DFT results

| compound | symmetry | case | functional | calculated largest energy gap near the Fermi level [eV] | calculated occupied-unoccupied gap [eV] |
|---|---|---|---|---|---|
| HgZnSSe | #8 | substitutional chlorine on the sulfur site (next to 1 Hg and 3 Zn), 1 out of 9 | HSE06 | 0.573 | 0.000 |